Simulation summary

compound, symmetry, case, theory, remark, result
tantalum, "Im-3m, #229", "relaxed (112)[-1-11] shear, constant hydrostatic P = 4 GPa, stress and strain measured from the pressurized state", r2SCAN meta-GGA, not checked against measurements; approximate; only a few wavevectors were tested, soft-phonon-limited theoretical strength (true stress) 6.39 GPa; engineering shear strain at the onset of instability 15.9 %
LiTaO3, R3c, "LiNbO3-type structure, in compression along [10-10], other stresses relaxed", r2SCAN meta-GGA, not checked against measurements; approximate; only a few wavevectors were tested, "ideal strength (true stress, limited by elastic instability) 48.5 GPa; compressive ε_eng at instability onset 17.6 %"
titanium nitride, "Fm-3m, #225", "uniaxial tension along [100] superimposed on a constant hydrostatic pressure of 4 GPa, other stress components relaxed, stress and strain relative to the hydrostatic state", r2SCAN meta-GGA, not checked against measurements; approximate; only a few wavevectors were tested, soft-phonon-limited theoretical strength (true stress) 31.4 GPa; relative elongation ΔL/L_0 at the first loss of stability 8.2 %
molybdenum disilicide, "I4/mmm, #139", "C11b-type, [110] compression, transverse and shear stresses relaxed", r2SCAN meta-GGA, not checked against measurements; approximate; only a few wavevectors were tested, soft-phonon-limited theoretical strength (true stress) 84.7 GPa; compressive ε_eng at instability onset 14.3 %
copper, "Fm-3m, #225", "uniaxial strain ⊥ (111), zero transverse strain", r2SCAN meta-GGA, not checked against measurements; approximate; only a few wavevectors were tested, "ideal strength (true stress, limited by elastic instability) 22.9 GPa; relative elongation ΔL/L_0 at the first loss of stability 15.0 %"
cobalt disilicide, "Fm-3m, #225", "C1 (fluorite) structure, hydrostatic pressure held at 8 GPa, pulled along [111] with the remaining stresses relaxed to that hydrostatic state, stress and strain zeroed after pressurization", r2SCAN meta-GGA, not checked against measurements; approximate; only a few wavevectors were tested, soft-phonon-limited theoretical strength (true stress) 37.7 GPa; relative elongation ΔL/L_0 at the first loss of stability 23.3 %